Computed values

| Compound | System | Functional | Remark | EA [eV] |
|---|---|---|---|---|
| ScTeCl | sheet, at the lattice parameters of GaTeCl | hybrid DFT (HSE06) | - | 4.88 |
| PbBi2Se4 | sheet, +2% uniaxial strain in its plane, at right angles to a shortest lattice vector | DFT (r2SCAN) | - | 5.09 |
| W$_2$S$_3$Se | sheet, at the lattice parameters of Ti$_2$S$_3$Se | DFT-PBE | doubtful | 4.12 |
| InGaSe2 | sheet, -0.75% biaxial strain in its plane | optB86b-vdW | doubtful | 4.33 |
| Sn$_3$ZnO$_4$ | sheet | DFT-PBE | doubtful | 2.73 |
| ordered Mg0.5Cd0.5Cl2 | two-dimensional structure, +1.5% in-plane biaxial strain | r²SCAN+D3(BJ) | - | 3.31 |
| MoSSe | sheet | HSE03 | - | 3.93 |
| GeBi$_2$Te$_4$ | sheet | DFT-PBE | doubtful | 4.29 |